Calculated properties

| Formula | Space group | Case | Method | Remark | Result |
|---|---|---|---|---|---|
| GaN (gallium nitride) | - | cobalt at the gallium position, charge +1, spin 5/2, about C3v symmetry, nucleus: Co with 4 N at 1.90 to 1.91 Å, part of the defect and with the most spin | DFT-HSE06 | not checked against measurements | cobalt-59 electric quadrupole coupling constant eQV_zz/h 4.92 MHz; quadrupolar asymmetry parameter ηQ 0.00 |
| bixbyite yttrium oxide | - | cobalt at the yttrium position, charge +2, spin 3, on the Y site with 6 O at a mean 2.28 Å, about C1 symmetry, nucleus: Co with 4 O at 1.83 to 1.85 Å, part of the defect and with the most spin | r²SCAN on HSE06 geometries | not checked against measurements; a lower, rearranged state exists; the sign means little, as η is near 1 | cobalt-59 electric quadrupole coupling constant eQV_zz/h 31.3 MHz |
| monoclinic ZrO2 | P21/c | Co on Zr's site, charge -2, spin 3/2, about C1 symmetry, nucleus: Co with 6 O at 2.06 to 2.32 Å, part of the defect and with the most spin | r²SCAN on HSE06 geometries | not checked against measurements | cobalt-59 electric quadrupole coupling constant eQV_zz/h 58.9 MHz |